DFT results

At the DFT-r2SCAN level, a neutral rhodium vacancy (next to 11 Pt and 1 Rh) in orthorhombic Pt13 Rh3 [Amm2, no. 38] (32-atom cell) shows a mean outward shift of the defect site's first shell of neighbours of -0.048 Å and a largest shift of a host atom of 0.061 Å.
At the DFT-PBEsol level, a neutral sulfur vacancy (site 2 of 2) in monoclinic Cu1 Ir1 S2 [P2₁/m, no. 11] (32-atom cell) shows a mean outward shift of the defect site's first shell of neighbours of -0.513 Å and a largest shift of a host atom of 1.768 Å.
According to DFT-r2SCAN, a neutral palladium vacancy (site 1 of 2) in monoclinic Ba2 Pd6 Sb1 Sn1 [C2/m, no. 12] (30-atom cell) has a mean outward shift of the defect site's first shell of neighbours of -0.020 Å and a largest shift of a host atom of 0.117 Å.
According to DFT-r2SCAN, a neutral Mg-on-Ti antisite (site 3 of 3) in MgTi5Ni6 [C2/m] (24-atom cell) (remark: doubtful: the result may have an error that comes from the set-up or the analysis) has a mean outward shift of the defect site's first shell of neighbours of 0.073 Å.
At the DFT-HSE06 level, a neutral S-on-Sn antisite in Ba3SnS4 [Pmm2] (32-atom cell) shows a mean outward shift of the defect site's first shell of neighbours of 0.825 Å and a largest shift of a host atom of 1.833 Å.
At the DFT-r2SCAN level, a neutral germanium vacancy in trigonal Ca3 Ge2 In3 Pd1 [P31m, no. 157] (27-atom cell) shows a mean outward shift of the defect site's first shell of neighbours of 0.002 Å and a largest shift of a host atom of 0.094 Å.
According to DFT-r2SCAN, a neutral Ge vacancy (8-fold site) in Y2Sc4Ge3O2 [I4/mmm] (33-atom cell) has a mean outward shift of the defect site's first shell of neighbours of 0.047 Å and a largest shift of a host atom of 0.057 Å.
At the DFT-HSE06 level, a neutral oxygen vacancy (next to 1 Ge and 1 Si) in orthorhombic Ge1 O4 Si1 [P222₁, no. 17] (24-atom cell) shows a mean outward shift of the defect site's first shell of neighbours of -0.237 Å and a largest shift of a host atom of 0.988 Å.
According to DFT-r2SCAN, a neutral platinum vacancy in tetragonal Ga2 Pt1 Zr2 [P4/mbm, no. 127] (30-atom cell) has a mean outward shift of the defect site's first shell of neighbours of -0.097 Å and a largest shift of a host atom of 0.186 Å.
At the DFT-r2SCAN level, a neutral Sr vacancy in SrAu3Ag2 [P6/mmm] (36-atom cell) shows a mean outward shift of the defect site's first shell of neighbours of -0.034 Å and a largest shift of a host atom of 0.259 Å.
At the DFT-r2SCAN level, a neutral Ba vacancy (12-fold site) in Ba3Sc2Sb4 [C2/m] (36-atom cell) shows a mean outward shift of the defect site's first shell of neighbours of -0.044 Å and a largest shift of a host atom of 0.265 Å.
At the DFT-r2SCAN level, a neutral strontium vacancy in monoclinic Ag1 Se3 Sr1 Y1 [P2₁/m, no. 11] (24-atom cell) shows a mean outward shift of the defect site's first shell of neighbours of 0.000 Å and a largest shift of a host atom of 0.284 Å.